According to PBEsol, a (10-10)-oriented surface of wurtzite InN (slab thickness = 12.3 Å) has a mean distance to the nearest neighbour of 2.110 Å, a distance between the film's outermost nuclei of 10.25 Å and a shortest distance between two atoms of 2.040 Å.